Formula; System; Functional; Remark; Integrated IR absorption intensity per cell, summed over both in-plane polarisations [km/mol]
α-cristobalite SiO2(101) with 4.9 single silanols per nm²; "band of the Si-O stretch of OH bonded to Ru and Si (one mode per cell) at the reacting site before the step O-Ru(EtCp)* + N2H4 → O-Ru(NHNH2)* + EtCpH (earlier: Ru(EtCp)(dmpd) binds at O-H and loses dmpd as Hdmpd; dmpd = 2,4-dimethylpentadienyl), 1.6 nm² cell"; DFT-PBEsol; "not checked against measurements; another conformer than in r2SCAN+rVV10; rough, from few k-points"; 180